Computed values

- BiBr$_5$ISb, atomically thin sheet: MACE-MPA-0 (machine-learned potential) (remark: doubtful: the cell and its end members may not have kept one structure) mixing enthalpy ΔH$_{mix}$ with respect to BiSbI$_6$ and BiSbBr$_6$ in the same 2D structure 2.099 meV per atom
- BiBrI$_5$Sb, atomically thin sheet: MACE-MPA-0 (machine-learned potential) (remark: doubtful: the cell and its end members may not have kept one structure) mixing enthalpy ΔH$_{mix}$ with respect to BiSbI$_6$ and BiSbBr$_6$ in the same 2D structure 3.010 meV per atom